DFT results

Calculations on the reaction ZnEt2 → ZnEt* + Et* (ZnEt2 = diethylzinc) on amorphous Al2O3 with 7.2 OH per nm² (1.11 nm² cell, gas at 10 Pa) with transition-state theory on r2SCAN+rVV10 (remark: this method missed its lab check on sticking probabilities; a higher saddle may lie on the way; a lower path may exist; one patch of a glass that a learned potential made; other bonds change too; the product can fall back, so it assumes a further step that takes 1 s; the product is barely a minimum; the slab has a lower form; with estimated vibrations) yield a log10 of the net rate per site in s⁻¹ at 150 °C, for this reaction in the absence of competing ones of -15.3, a log10 of the net rate per site in s⁻¹ at 250 °C, for this reaction in the absence of competing ones of -15.1, a log10 of the net rate per site in s⁻¹ at 350 °C, for this reaction in the absence of competing ones of -14.9 and a log10 of the net rate per site in s⁻¹ at 450 °C, for this reaction in the absence of competing ones of -14.8.

With transition-state theory on rev-vdW-DF2//r2SCAN+rVV10, we obtain for the reaction [C6H4N3]* + RuO4 → [C6H4N3]O2RuO2* at a full inhibitor layer of benzotriazole (bound by benzotriazole + OH* → C6H4N3* + H2O; 2.1 per nm²) on a-SiO2 slab with 4.1 surface OH per nm² (1.45 nm² surface unit cell, gas-phase pressure of 10 Pa) (remark: not checked against measurements; one patch of a glass that a learned potential made; the product can fall back, so it assumes a further step that takes 1 s; the slab has a lower form; with estimated vibrations) a log10 of the net rate per site in s⁻¹ at 150 °C, for this reaction in the absence of competing ones of -4.7, a log10 of the net rate per site in s⁻¹ at 250 °C, for this reaction in the absence of competing ones of -6.1 and a log10 of the net rate per site in s⁻¹ at 350 °C, for this reaction in the absence of competing ones of -7.1.

Calculations on the reaction MoCp2H2 → MoH(C5H5)2* + H* (MoCp2H2 = bis(cyclopentadienyl)dihydridomolybdenum) at a full inhibitor layer of (dimethylamino)trimethylsilane (bound by SiMe3(NMe2) → SiC5H14N* + ½ H2; 2.0 per nm²) on bare Mo(110) (1.54 nm² cell, gas at 10 Pa) with transition-state theory on optB88-vdW//r2SCAN+rVV10 (remark: not checked against measurements; from a constrained structure, not a true saddle; the inhibitors move aside, over an unknown barrier; the top may be a constrained point on the way into the layer; with estimated vibrations) yield a log10 of the net rate per site in s⁻¹ at 150 °C, for this reaction in the absence of competing ones of -5.2, a log10 of the net rate per site in s⁻¹ at 250 °C, for this reaction in the absence of competing ones of -4.5 and a log10 of the net rate per site in s⁻¹ at 350 °C, for this reaction in the absence of competing ones of -3.9.

With transition-state theory on r2SCAN+rVV10, we obtain for the reaction Ru(tmm)(CO)3 → C7H5O3Ru* + H* (by C-H scission; Ru(tmm)(CO)3 = tricarbonyl(trimethylenemethane)ruthenium) at a full inhibitor layer of pyridine (bound by pyridine → C5H4N* + ½ H2; 4.7 per nm²) on W (110), bare (1.48 nm² surface unit cell, gas-phase pressure of 10 Pa) (remark: not checked against measurements; assumes that the H is carried off; from a constrained structure, not a true saddle; the inhibitors move aside, over an unknown barrier; the top may be a constrained point on the way into the layer; with estimated vibrations) a log10 of the net rate per site in s⁻¹ at 150 °C, for this reaction in the absence of competing ones of -25.9, a log10 of the net rate per site in s⁻¹ at 250 °C, for this reaction in the absence of competing ones of -21.6 and a log10 of the net rate per site in s⁻¹ at 350 °C, for this reaction in the absence of competing ones of -18.6.

With transition-state theory on rev-vdW-DF2//r2SCAN+rVV10, we obtain for the reaction Ru(EtCp)2 → C14H17Ru* + H* (by C-H scission; Ru(EtCp)2 = bis(ethylcyclopentadienyl)ruthenium) at a full inhibitor layer of 1-octanethiol (bound by OctSH → C8H17S* + ½ H2; 6.1 per nm²) on bare Cu(111) (1.48 nm² cell, gas at 10 Pa) (remark: not checked against measurements; a structure isn't fully relaxed; a surface atom is drawn up, over an unknown barrier; from a constrained structure, not a true saddle; the final products' energy is unknown; with estimated vibrations) a log10 of the net rate per site in s⁻¹ at 150 °C, for this reaction in the absence of competing ones of -108.6, a log10 of the net rate per site in s⁻¹ at 250 °C, for this reaction in the absence of competing ones of -88.0 and a log10 of the net rate per site in s⁻¹ at 350 °C, for this reaction in the absence of competing ones of -73.9.

Calculations on the reaction [C3H8N]* + Hf(NMe2)4 → NMe2* + [C3H8N]Hf(NMe2)3* (Hf(NMe2)4 = tetrakis(dimethylamido)hafnium) at a full inhibitor layer of trimethylamine (bound by NMe3 → C3H8N* + ½ H2; 3.2 per nm²) on Ru (0001), bare (1.57 nm² surface unit cell, gas-phase pressure of 10 Pa) with transition-state theory on optB88-vdW//r2SCAN+rVV10 (remark: not checked against measurements; from a constrained structure, not a true saddle; the product can fall back, so it assumes a further step that takes 1 s; the true top may be higher; with estimated vibrations) yield a log10 of the net rate per site in s⁻¹ at 150 °C, for this reaction in the absence of competing ones of -23.9, a log10 of the net rate per site in s⁻¹ at 250 °C, for this reaction in the absence of competing ones of -23.2 and a log10 of the net rate per site in s⁻¹ at 350 °C, for this reaction in the absence of competing ones of -22.7.

Calculations on the reaction [C6H5S]* + HfCp(NMe2)3 → NMe2* + [C6H5S]Hf(C5H5)(NMe2)2 (HfCp(NMe2)3 = (cyclopentadienyl)tris(dimethylamido)hafnium) at a full inhibitor layer of benzenethiol (bound by PhSH + NH2* → C6H5S* + NH3; 3.4 per nm²), less one molecule per cell, on amorphous Si3N4 with 4.3×10¹⁴ cm⁻² NH2 and 4.3×10¹⁴ cm⁻² NH (1.16 nm² surface unit cell, gas-phase pressure of 10 Pa) with transition-state theory on optB88-vdW//r2SCAN+rVV10 (remark: not checked against measurements; from a constrained structure, not a true saddle; its edge-sharing tetrahedra may be unusually reactive; one patch of a glass that a learned potential made; the final products' energy is unknown; the slab has a lower form; with estimated vibrations) yield a log10 of the net rate per site in s⁻¹ at 150 °C, for this reaction in the absence of competing ones of -42.7, a log10 of the net rate per site in s⁻¹ at 250 °C, for this reaction in the absence of competing ones of -35.5 and a log10 of the net rate per site in s⁻¹ at 350 °C, for this reaction in the absence of competing ones of -30.7.

With transition-state theory on optB88-vdW//r2SCAN+rVV10, we obtain for the reaction F* + RuO4 → RuO4F* (bound by one of its O in the place of that F) on amorphous HfO2 bearing 6.7 fluorine atoms per square nanometer (1.19 nm² surface unit cell, gas-phase pressure of 10 Pa) (remark: r2SCAN+rVV10 missed its lab check on sticking probabilities; one patch of a glass that a learned potential made; the product can fall back, so it assumes a further step that takes 1 s; the slab has a lower form) a log10 of the net rate per site in s⁻¹ at 150 °C, for this reaction in the absence of competing ones of -19.2, a log10 of the net rate per site in s⁻¹ at 250 °C, for this reaction in the absence of competing ones of -17.9, a log10 of the net rate per site in s⁻¹ at 350 °C, for this reaction in the absence of competing ones of -17.1 and a log10 of the net rate per site in s⁻¹ at 450 °C, for this reaction in the absence of competing ones of -16.4.

Calculations on the reaction MoO2Cl* + H2 → (MoO2Cl·H2)* (with its H-H bond parted) on TiN(111), with a full layer of O in the places of the next N, and H on one O in three, carrying the product of O-H* + MoO2Cl2 → O-MoO2Cl* + HCl (0.93 nm² surface unit cell, gas-phase pressure of 10 Pa) with transition-state theory on rev-vdW-DF2//r2SCAN+rVV10 (remark: not checked against measurements; includes a surface proton's move; other bonds change too; with estimated vibrations) yield a log10 of the net rate per site in s⁻¹ at 150 °C, for this reaction in the absence of competing ones of -23.5, a log10 of the net rate per site in s⁻¹ at 250 °C, for this reaction in the absence of competing ones of -18.6, a log10 of the net rate per site in s⁻¹ at 350 °C, for this reaction in the absence of competing ones of -15.2 and a log10 of the net rate per site in s⁻¹ at 450 °C, for this reaction in the absence of competing ones of -12.8.

Calculations on the reaction O-H* + Ru(tmm)(CO)3 → O-Ru(CO)3(tmm·H)* (Ru(tmm)(CO)3 = tricarbonyl(trimethylenemethane)ruthenium) at a full inhibitor layer of (dimethylamino)trimethylsilane (bound by SiMe3(NMe2) + H* → SiC3H9* + C2H7N; 2.7 per nm²) on amorphous WO3 with 4.1 OH per nm² (a model of tungsten's native oxide) (1.46 nm² cell, gas at 10 Pa) with transition-state theory on r2SCAN+rVV10 (remark: not checked against measurements; a higher saddle may lie on the way; one patch of a glass that a learned potential made; the product can fall back, so it assumes a further step that takes 1 s; with estimated vibrations) yield a log10 of the net rate per site in s⁻¹ at 150 °C, for this reaction in the absence of competing ones of -40.8, a log10 of the net rate per site in s⁻¹ at 250 °C, for this reaction in the absence of competing ones of -35.7 and a log10 of the net rate per site in s⁻¹ at 350 °C, for this reaction in the absence of competing ones of -32.2.